Computed values

Task: estimate the transition-state theory on ωB97M-V//r²SCAN+rVV10 result for the etch step *AsH2 + *AsH → *As + AsH3(g) (AsH3 forming from AsH2 and a neighbouring AsH; once the site has reacted with 3 HBr) on clean InAs(110) (1.57 nm² cell) (remark: not checked against measurements; a higher saddle may lie on the way; the initial surface may have a lower form).
Answer: lg(k/s⁻¹) for passage over the barrier at 25 °C -14.9, lg(k/s⁻¹) for passage over the barrier at 250 °C -2.7 and lg(k/s⁻¹) for passage over the barrier at 600 °C 3.9

Task: estimate the RPBE//r²SCAN+rVV10 result for the etch step (*O)TiF3 + H2O(g) → *OH + TiF3(OH)(g) (H2O breaking the last Ti-O back bond; once the site has reacted with 2 HF; Ti in place of the reacting Si atom; the site also has a dative bond to *OH) on α-cristobalite SiO2(101) slab terminated by 4.9 single Si–OH groups per nm² of surface (1.63 nm² cell) (remark: r2SCAN+rVV10 missed its lab check on barriers; a higher saddle may lie on the way; the saddle covers only a later part of the step; the saddle covers only part of the step).
Answer: reverse barrier from the adsorbed products 1.10 eV